crystal	symmetry	system	functional	remark	result
bare cubic TaN(100), distorted	-	N atom (bonded to 2 H and C) of intact adsorbed aniline, coverage 0.65 per nm²	r²SCAN ΔSCF on r²SCAN+rVV10 geometries	its lab check passed, but had no case like this; the thin slab distorts; the surface is metastable, as it has a lower form; the slab is probably too thin, so it may be 0.4 eV off	N 1s BE (vs. E_F, one-point calibration to experiment) 400.32 eV; N 1s CLS relative to the substrate component 1.90 eV; initial-state part of BE(N 1s) − BE(substrate N 1s) 0.08 eV; final-state (screening) contribution to the N 1s binding energy shift from the substrate line 1.82 eV
clean (110) surface of tungsten	-	surface W atom (bonded to 14 W; 2.2 Å below the surface's top heavy atom; one of 16 alike)	r²SCAN on r²SCAN+rVV10 geometries	-	Bader charge on W in the ground state 0.06 e; W Bader charge (core-hole state, incl. hole charge) -0.62 e
substitutional Pt at the Al site 2.1 Å below the Al/Ni-terminated NiAl(110) surface	-	-	rev-vdW-DF2	-	perpendicular height of platinum measured from the outermost atoms of the clean surface -2.15 Å; Pt displacement from the ideal lattice site 0.02 Å; shortest d(Pt–Ni) 2.55 Å; shortest d(Pt–Al) 2.76 Å; Bader charge on Pt -1.22 e; maximum displacement of the host atoms 0.15 Å
substrate-free brookite-type TiO2 film ((100) orientation, 8 cation layers)	-	Miller indices referred to a 9.2 × 5.4 × 5.1 Å cell, clean surface	one-shot HSE06 on r²SCAN+rVV10 orbitals and geometries	not checked against measurements; one-shot gaps come out too wide in this compound; the k-mesh can miss a band edge	E_ea relative to the bulk conduction-band edge (mean of both sides) 4.46 eV
Al(CH3)2I* → Al(CH3)2* + I* on the Al-terminated Al3Ti(110) surface	-	-	rev-vdW-DF2	this method puts whole depositions too far uphill; an adsorbate has partly split	ΔE_r (each adsorbed species calculated separately) -0.07 eV
amorphous HfO2 film surface with an areal OH density of 6.7/nm²	-	reaction Hf(NMe2)4 → HfC8H24N4(H)* (in which the surface's O-H bond parts, with what it took from the surface in brackets; Hf(NMe2)4 = tetrakis(dimethylamido)hafnium) at a full inhibitor layer of ethanol (bound by EtOH + OH* → C2H5O* + H2O; 5.9 per nm²), less one molecule per cell,, A = 1.19 nm², P = 10 Pa	transition-state theory on rev-vdW-DF2//r²SCAN+rVV10	not checked against measurements; one patch of a glass that a learned potential made; with estimated vibrations	base-10 logarithm of the unimolecular rate constant from the adsorbed state in s⁻¹ at 250 °C 3.1
H/Si(100)-(2×1) at 1 ML coverage (one H on each dimerized Si)	-	gain peak (mostly the antisymmetric deformation of CH3 bonded to N) in the infrared difference spectrum (after less before, reacting groups only, field normal to the surface, 20 cm-1 line width) of the step Si-H* + HfCp(NMe2)3 → Si-Hf(C5H5)(NMe2)2* + HNMe2, cell covering 1.2 square nanometres	r²SCAN+rVV10	the product may have lower forms	harmonic vibrational wavenumber ν̃ 1498 1/cm
C	Fd-3m	interstitial H, neutral, 1 unpaired electron, 1e20 defects/cm³	HSE06 (partly with r²SCAN force constants) + T-matrix and Boltzmann transport	the same calculation in r2SCAN missed its lab check; leaves out scattering by the defect's spin or reorientation; from a small supercell, whose images affect the defect strongly	drop in κ_lat at T = 300 K 48 %; increase in thermal resistivity at 300 K 0.36 m K/kW
wurtzite BeO	P63mc	Cu migration by the vacancy mechanism, path: the lowest for long-range travel within one plane, on Be's site, paired with a vacancy of Be, charge -2	HSE06	not checked against measurements	migration barrier 1.97 eV
arsenic–selenium neutral-atom pair in isolation	-	lowest-energy state found, zero impact parameter, as a function of c.m. collision energy	scalar-relativistic MP2	not checked against measurements	apsis of the collision at 1 eV 1.704 Å; apsis of the collision at 3 eV 1.644 Å; apsis of the collision at 10 eV 1.508 Å; apsis of the collision at 30 eV 1.313 Å; apsis of the collision at 100 eV 1.048 Å; apsis of the collision at 300 eV 0.815 Å
Ge vacancy near the pseudomorphic Si0.5Ge0.5/Si(001) interface	-	0.7 Å into the Si0.5Ge0.5 from interface 1, at a site bonded to 1 Ge + 3 Si, Fermi level at the VBM of Si0.5Ge0.5, against Ge	HSE06	one site in one model; includes a wider rearrangement of the stack; not checked against measurements	formation energy, charge state -2 4.10 eV
hydrogen-passivated Si0.5Ge0.5(100)-(2×1) surface with a single H on every dimer atom	-	reaction Si-H* + SiMe3(NMe2) → Si-NMe2* + SiHMe3 (SiMe3(NMe2) = (dimethylamino)trimethylsilane), A = 1.22 nm², P = 10 Pa	transition-state theory on optB88-vdW//r²SCAN+rVV10	r2SCAN+rVV10 missed its lab check on sticking probabilities; one random arrangement of the alloy; with estimated vibrations	base-10 logarithm of the per-site net rate in s⁻¹ at 150 °C, assuming no competing reactions -11.9; base-10 logarithm of the per-site net rate in s⁻¹ at 250 °C, assuming no competing reactions -10.0; base-10 logarithm of the per-site net rate in s⁻¹ at 350 °C, assuming no competing reactions -8.7; base-10 logarithm of the per-site net rate in s⁻¹ at 450 °C, assuming no competing reactions -7.7
RhAl (rhodium aluminide)	Pm-3m	C hopping between interstitial positions	PBEsol + harmonic transition-state theory on rescaled r²SCAN geometries and vibrations	not checked against measurements	log10 of the diffusion coefficient in m²/s at 100 °C -11.9; log10 of the diffusion coefficient in m²/s at 400 °C -9.5; log10 of the diffusion coefficient in m²/s at 800 °C -8.3; Arrhenius activation energy E_a of diffusion at 400 °C 0.42 eV; log10 D_0 (D_0 in m²/s, T = 400 °C) -6.3
clean TiN(100) surface	-	MoO2Cl2 adsorbed on a full inhibitor layer of butylphosphonic acid (bound by BuPO3H2 → PC4H10O3* + ½ H2; 5.6 per nm²), A = 1.78 nm², P = 10 Pa	transition-state theory on r²SCAN+rVV10	not checked against measurements; with estimated vibrations	base-10 logarithm of the equilibrium fractional coverage of the intact adsorbate at 400 °C, without reactions -9.5
the reaction H2O* → OH* + H* on Si-terminated C49-TiSi2(021) (axes a < c < b)	-	-	optB88-vdW//rev-vdW-DF2	not checked against measurements	ΔE_r (each adsorbed species calculated separately) -1.37 eV
sinoite (disilicon dinitride oxide)	-	H interstitial neighboring an O antisite on the N site, charge +1, spin 1/2, about C1 symmetry, nucleus: O with 2 Si at 1.60 to 1.65 Å, 2.34 Å from the atom with the most spin	HSE06	this charge is never the stable one	isotropic ¹⁷O HFCC -26.5 MHz; b(¹⁷O) in A∥ = a + 2b -5.19 MHz; oxygen-17 quadrupole coupling constant (QCC) -5.48 MHz; asymmetry parameter η 0.16; spin-up minus spin-down electron count in the atom's Voronoi cell 0.030 electrons; l = 0 projected spin population in the atom's PAW sphere 0.003 electrons
rearranged, fluorinated (-111) surface of monoclinic ZrO2 with fluorine on it, after adsorbing 4.5 molecules of HF per square nanometer	-	removal of one surface atom as ZrF4(g), simulation cell with a 1.33 nm² cross-section parallel to the surface	r²SCAN+rVV10	not checked against measurements; a rebuilt layer, which a real surface needn't reach; an upper bound	lowest removal energy found among the sites, with any ligands supplied by the surface 2.79 eV
SiH2I2(ads) on (Ni,Si)-terminated NiSi(111) (Si precoverage = 2.6 atoms/nm²)	-	1.16 nm² of surface per periodic cell	rev-vdW-DF2	this method missed its lab check on clean surfaces; an adsorbed state may be short-lived; it binds differently on the clean surface	E_ads − E_ads(clean surface), positive if weaker 0.07 eV
amorphous In-Ga-O with In:Ga = 1:1	-	In atom (bonded to 5 O and 1 H; to 6 O without the defect; 2.09 Å from the defect) at an O vacancy holding one H (charge -1; as H on metal; the missing O was bonded to 1 In and 2 Ga; nearest metals In at 1.5 Å, Ga at 1.7 Å, Ga at 2.7 Å, Ga at 3.5 Å and In at 3.7 Å)	LAK on r²SCAN geometries	such values missed their lab check, which had only other elements; a learned potential made the glass; metals trap two of the electrons, and in HSE06 such forms are almost never as stable as charge +1	¹¹⁵In NQCC (C_Q) 213 MHz
low-density a-InGaZnO4 model with ρ = 4.75 g·cm⁻³	-	O atom (neighbours Zn at 1.90 Å (which has 4 O), Zn at 1.93 Å (4 O), In at 2.08 Å (4 O)), melt-quench model no. 3, without defects, 1 eV smearing, energy calibration from the experimental ZnO peak position	LAK with a full core hole on r²SCAN geometries	such values missed their lab check; a learned potential made the glass	photon energy at which the O K-edge absorption cross section first reaches 0.25 Mb 531.08 eV; center of gravity of the O K-edge absorption from 528 to 548 eV 538.30 eV; energy of the 1st of 3 peaks in the oxygen K-edge X-ray absorption spectrum 534.0 eV; O K-edge absorption peak energy (2nd of 3 peaks) 542.2 eV; hν at O K-edge XAS peak 3 of 3 546.9 eV
wurtzite AlN with Sc on 8.33% of the cation sites	-	(0001) film at -2% biaxial strain, one quasi-random Al44Sc4N48 cell	PBEsol	the same calculation in r2SCAN+rVV10 missed its lab check	ordinary component of the high-frequency dielectric tensor, E ⊥ c 4.73; electronic dielectric constant along [0001] 4.99
gas-phase conversion of HfF4 to HfF3I via protonolysis by HI with release of HF	-	-	PW6B95-D3(BJ)//ωB97X-D3(BJ)	the same calculation in ωB97M-V missed its lab check on activation energies; the saddle lies below the separated products	activation enthalpy at 298 K relative to the separated reactants on the singlet surface 28.9 kJ/mol
β-carborundum	-	Na-for-Si substitution, neutral charge state, spin moment 3 μ_B, defect density 1×10²⁰ cm⁻³	PBEsol (partly with r²SCAN force constants) + T-matrix and Boltzmann transport	the same calculation in r2SCAN missed its lab check; leaves out scattering by the defect's spin or reorientation; may not be converged in the phonon mesh; the change in the bonds probably reaches beyond the atoms calculated; from a small supercell, whose images affect the defect strongly	lattice contribution to thermal conductivity at 300 K including boundary scattering with L_b = 20 nm 27.6 W m⁻¹ K⁻¹; lattice contribution to thermal conductivity at 300 K including boundary scattering with L_b = 100 nm 57.6 W m⁻¹ K⁻¹; lattice contribution to thermal conductivity at 300 K including boundary scattering with L_b = 1000 nm 97.2 W m⁻¹ K⁻¹
gas-phase reaction NbCl4(NEtMe) → NbCl4 + NEtMe	-	-	a collision-limit estimate on CCSD(T)//PBE0-D3(BJ)	not checked against measurements	maximum possible log10 k∞ at 200 °C, k∞ in s⁻¹ -8.6; maximum possible log10 k∞ at 300 °C, k∞ in s⁻¹ -3.7; maximum possible log10 k∞ at 400 °C, k∞ in s⁻¹ -0.3